{"formula": "Zn₂Ni₃O₈", "sg": "C2/m", "case": "S dopant on an O site (next to 3 Ni), doped with 6.25% sulfur", "xc": "WC", "calculated gap between filled and empty levels [eV]": 0.000}
{"formula": "stannite Cu2ZnGeSe4", "sg": "I-42m", "case": "Pb substituting for Zn, 1 in 4", "xc": "r2SCAN+rVV10", "calculated gap between filled and empty levels [eV]": 0.000}